Simulation summary

Q: What does r2SCAN meta-GGA give for W substituting for Hf in baddeleyite-type hafnium oxide (net spin 2 μB at charge -2 and 1 μB at charge -3, in a metastable form at charge -2) (remark: one charge is never the lowest (negative U); the same atoms are lower as another defect)?
A: The mass-weighted displacement ΔQ between the charge states (-2/-3) is 8.82 amu^½ Å and the largest displacement of an atom between the charge states (-2/-3) is 1.19 Å.